Computed values

## a single Mo adatom at an A step (with a square microfacet) of Pd(111)
PBEsol results
remark: the same calculation in r2SCAN+rVV10 missed its lab check on barriers; the adatom is metastable, as it's lower once it enters or rearranges the surface; functionals disagree on its spin
migration barrier on the upper terrace, by hopping: 0.058 eV
diffusion barrier for hopping along the lower step edge: 0.883 eV
hopping barrier for interlayer transport down the step, measured from the upper-edge site: 1.259 eV
saddle-point energy for hopping down the step relative to the terrace-diffusion saddle point: 1.202 eV
activation energy for step descent via the exchange mechanism, starting at the upper edge: 0.296 eV
Ehrlich–Schwoebel barrier for exchange (step-descent saddle energy minus terrace saddle energy): 0.239 eV